Computed values

## amorphous ternary oxide containing gallium and zinc in a mole ratio of 1 to 5, Zn atom (bonded to 4 O; 3.68 Å from the defect) at an O vacancy holding one H (charge -1; as H on metal; the missing O was bonded to 1 Ga and 3 Zn; nearest metals Ga at 1.6 Å, Zn at 1.7 Å, Zn at 2.1 Å, Zn at 2.2 Å and Zn at 3.0 Å)
HSE06 on r2SCAN geometries results
remark: such values missed their lab check; a learned potential made the glass; it may ionize in a larger cell; metals trap two of the electrons, and in HSE06 such forms are almost never as stable as charge +1
⁶⁷Zn quadrupole coupling constant (C_Q): 16.8 MHz

## amorphous ternary oxide containing gallium and zinc in a mole ratio of 1 to 2, Zn atom (bonded to 4 O; 3.58 Å from the defect) at an O vacancy holding one H (charge -1; as H on metal; the missing O was bonded to 1 Ga and 2 Zn; nearest metals Zn at 1.3 Å, Zn at 2.0 Å, Ga at 2.7 Å, Ga at 3.2 Å and Ga at 3.4 Å)
HSE06 on r2SCAN geometries results
remark: such values missed their lab check; a learned potential made the glass; metals trap two of the electrons, and in HSE06 such forms are almost never as stable as charge +1
⁶⁷Zn quadrupole coupling constant (C_Q): -19.8 MHz